| Compound | Symmetry | System | Theory | Peak thermoelectric power factor per relaxation time at 300 K [×10¹⁰ W/(m K² s)] | Peak thermoelectric power factor per relaxation time at 600 K [×10¹⁰ W/(m K² s)] | Peak thermoelectric power factor per relaxation time at 900 K [×10¹⁰ W/(m K² s)] |
|---|---|---|---|---|---|---|
| Mg1 N2 Ti1 | R-3m, no. 166 | valence-band holes | HSE06 with spin–orbit coupling | 9.9 | 35 | 66 |